Computed values

crystal & space group & case & functional & result \\
\hline
MgO$_{4}$Zn$_{3}$ & C2/m & (001) slab, 11.1 Å thin film & rigid-ion Morse (force field) & surface energy 0.95 J/m2 \\
Co$_{4}$Rh & I4/mmm & (110) slab, 7.2 Å thin film & HSE06 & theoretical E$_{gap}$ 0.00 eV \\
MgPb3Sn2Se6 & P3m1 & neutral Se vacancy (site 5 of 6), 36-atom cell & PBE0 & theoretical largest energy gap near the Fermi level 0.990 eV; theoretical HOMO-LUMO energy gap ΔE$_{HL}$ 0.990 eV \\
AlLaO$_{6}$Ru$_{2}$ & Pmn2$_{1}$ & lanthanum-site barium, sublattice concentration 1/4 & N12 & average DOS within approximately ±0.4 eV of the Fermi level 0.664 states/eV per atom \\
ZrPd14In & P4/mmm & neutral Zr-on-Pd antisite (site 2 of 5), 32-atom cell, from the pure elements & r2SCAN & formation energy E$_{f}$ -3.16 eV \\
TiNb4 & C2/m & (110) surface, 13.0 Å film & r2SCAN & mean nearest-neighbor separation 2.716 Å; slab thickness d between the centres of the outermost atoms 11.76 Å; shortest interatomic distance 2.599 Å \\
AuBa$_{2}$Sb & P4/mmm & barium-site calcium, sublattice concentration 1/16 & PBEsol & substitution energy 0.20 eV \\
Cu$_{4}$Ni$_{2}$Y & - & (101) slab, thickness ≈ 8 Å, indices referred to the ordered cell & MS-PBEl & work function φ 4.50 eV \\